Computed values

r²SCAN predicts that orthorhombic sodium copper oxide (Na3CuO2) in #72 has an E_hull of 7 meV/atom, an energy of cohesion of 3.37 eV atom⁻¹ and a density of 3.39 g/cm^3.

r²SCAN predicts that tetragonal palladium indium sulfide (Pd8In2S) in #123 has a volume per atom of 15.8 Å^3/atom.

r²SCAN predicts that Hf2NiCu3Al2 in P3m1 has a nearest-neighbour bond length d(Ni–Al) of 2.47 angstrom, a nearest-neighbour bond length d(Cu–Al) of 2.49 angstrom, a nearest-neighbour bond length d(Hf–Ni) of 2.59 angstrom and a nearest-neighbour bond length d(Hf–Cu) of 2.63 angstrom.

r²SCAN predicts that Ca2Cu3Zn2 in C2/m has a volume per atom of 18.7 Å^3/atom.